Computed values

At the r2SCAN meta-GGA level, AcRuH3 [Pm-3m] shows a density of 9.43 g/cm³, an energy above competing phases of 129 meV/atom, a cohesive energy of 3.78 eV/atom and a states at Fermi level of 0.31 per eV per atom.
According to r2SCAN+rVV10, tetragonal Ga2GeI2 [I-4m2, No. 119] has a density of 4.92 g/cm³ and a cohesive energy of 2.93 eV/atom.
According to r2SCAN meta-GGA, rhombohedral Al7CoLi3Ni3 [R-3, No. 148] has a density of 4.30 g/cm³, an energy above competing phases of 17 meV/atom, a cohesive energy of 3.94 eV/atom and a states at Fermi level of 0.30 per eV per atom.
At the r2SCAN+rVV10 level, hexagonal CuRbSe [P63/mmc, No. 194] shows a density of 4.95 g/cm³, an energy above competing phases of 14 meV/atom and a cohesive energy of 3.33 eV/atom.
According to r2SCAN+D4, triclinic ordered GaI0.5Br0.5 [P-1, No. 2] has a density of 4.38 g/cm³.
According to vdW-DF-cx, 3R-Cl2Zr has a density of 4.22 g/cm³ and an energy above competing phases of -125 meV/atom.
At the r2SCAN+rVV10 level, KLiHgS2 [P3m1] shows a density of 4.48 g/cm³ and a cohesive energy of 2.90 eV/atom.
At the r2SCAN+rVV10 level, monoclinic CsF4I2Na [C2/c, No. 15] shows a density of 4.37 g/cm³, an energy above competing phases of 80 meV/atom and a cohesive energy of 3.02 eV/atom.
At the rev-vdW-DF2 level, cubic BH4Li [P213, No. 198] shows a density of 0.75 g/cm³ and an energy above competing phases of 12 meV/atom. As measured, BH4Li (Pnma) has a density of 0.666 g/cm³.
According to r2SCAN meta-GGA, orthorhombic CaH8Re [Imm2, No. 44] has a density of 4.73 g/cm³, an energy above competing phases of 105 meV/atom, a cohesive energy of 3.01 eV/atom and a states at Fermi level of 0.07 per eV per atom.
At the r2SCAN meta-GGA level, MgNi2Si2 [I4/mmm] shows a density of 4.75 g/cm³, an energy above competing phases of 51 meV/atom, a cohesive energy of 4.47 eV/atom and a states at Fermi level of 0.47 per eV per atom.
At the r2SCAN+rVV10 level, Cr2Se2IBr [Pmmm] shows a density of 5.27 g/cm³ and a cohesive energy of 3.46 eV/atom.